DFT results

| Crystal | Space group | Case | Functional | ⁶⁹Ga quadrupolar coupling constant CQ [MHz] | Spin density integrated over the atom's Voronoi cell [electrons] |
|---|---|---|---|---|---|
| wurtzite gallium(III) nitride | P6₃mc, No. 186 | Ir-on-Ga substitution, charge -1, spin 3/2, about C3v symmetry, nucleus: Ga with 4 N at 1.91 to 1.95 Å, 3.25 Å from the atom with the most spin, mean of 3 alike | PBEsol on HSE06 geometries | -9.82 | 0.013 |